Computed values

According to r2SCAN+rVV10, Ag_i in Sn4Se3S5 (space group P3m1) (remark: may include the filling of a band) has a binding energy E_b of one inserted Ag atom of -0.52 eV.

According to r2SCAN+rVV10, Ag_i in CdTl2Te4 (space group I-4) (remark: may include the filling of a band) has a binding energy E_b of one inserted Ag atom of -0.20 eV.

According to DFT (r2SCAN), Ag_i in In2Ba3N4 (space group C2/c) (remark: may include the filling of a band) has a binding energy E_b of one inserted Ag atom of -2.95 eV.

At the r2SCAN+rVV10 level, Ag_i in SnInScHgS6 (space group P2/c) (remark: may include the filling of a band) shows a binding energy E_b of one inserted Ag atom of 0.06 eV.

At the DFT (r2SCAN) level, Ag_i in VTaO5 (space group Pnma) (remark: may include the filling of a band) shows a binding energy E_b of one inserted Ag atom of -1.22 eV.

According to r2SCAN+rVV10, Ag_i in SnMg30Se32 (space group Pm-3m) (remark: may include the filling of a band) has a binding energy E_b of one inserted Ag atom of 0.32 eV.

At the r2SCAN+rVV10 level, Ag_i in TiIn4Se2S6 (space group R3m) (remark: may include the filling of a band) shows a binding energy E_b of one inserted Ag atom of -0.07 eV.

According to r2SCAN+rVV10, Ag_i in SnMg2Se4 (space group Pnma) (remark: in a cell of 28 atoms, may include the filling of a band) has a binding energy E_b of one inserted Ag atom of -1.44 eV.

According to r2SCAN+rVV10, interstitial Ag in Cd3BeTe4 (space group P-43m) (remark: may include the filling of a band) has a binding energy E_b of one inserted Ag atom of -2.08 eV.

At the r2SCAN+rVV10 level, Ag_i in VNa3Se4 (space group P2_1/c) shows a binding energy E_b of one inserted Ag atom of -0.37 eV, a relaxation volume Ω_rel of an interstitial silver atom of 12.9 Å^3 and a Δμ_tot of the cell upon incorporation of a single Ag atom of 1 μB.

According to r2SCAN+rVV10, Ag_i in Sn2SeS3 (space group R-3m) (remark: may include the filling of a band) has a binding energy E_b of one inserted Ag atom of -0.12 eV.

According to r2SCAN+rVV10, Ag_i in SnIn6CdTe8Se4 (space group P1) (remark: may include the filling of a band) has a binding energy E_b of one inserted Ag atom of 0.01 eV.